Sn$_{2}$RuLa$_{2}$ (C2/m, no. 12)
functional: r²SCAN
net spin moment: 0.08 μB per atom

SnScFe$_{2}$O$_{6}$ (P1, no. 1)
functional: r2SCAN+U
net spin moment: 0.10 μB per atom

RuFeCaAs$_{2}$ (I$\bar{4}$m2, no. 119)
functional: r²SCAN
net spin moment: 0.00 μB per atom

ZnRb$_{2}$F$_{6}$ (Fm$\bar{3}$m, no. 225)
functional: r²SCAN
net spin moment: 0.00 μB per atom

Fe5Rh (P4/mmm)
functional: r²SCAN
net spin moment: 2.48 μB per atom

V$_{13}$BaO$_{18}$ (P$\bar{1}$, no. 2)
functional: r2SCAN+U
net spin moment: 0.00 μB per atom

NbVNi4 (C2/m)
functional: r²SCAN
net spin moment: 0.00 μB per atom

Na4Fe2O5 (P21/c)
functional: r2SCAN+U
net spin moment: 0.00 μB per atom